crystal & symmetry & case & method & net magnetic moment of the simulation cell (spin only) [Bohr magnetons] & maximum local spin moment [Bohr magnetons] \\
\hline
sodium manganese pyrophosphate & P$\bar{1}$ & substitutional Ag on the Na site (5-fold site), 1 out of 8 & r2SCAN+rVV10 & 20 & 4.438 \\
chalcopyrite CdSnP2 & I-42d & Ta substituting for Sn, 1 in 8 & TASK & 0.999 & 0.625 \\